| Crystal | System | Functional | Remark | Et − Ev (+1/0), Si₀.₇₅Ge₀.₂₅ [eV] |
|---|---|---|---|---|
| (V_O + H) complex near the SiO₂/Si₀.₇₅Ge₀.₂₅(001) interface with Si₀.₇₅Ge₀.₂₅ coherently strained to Si | 5.6 Å from interface 1 on the amorphous SiO₂ side | HSE06 hybrid DFT | one site in one model; this method missed its lab check | 0.47 |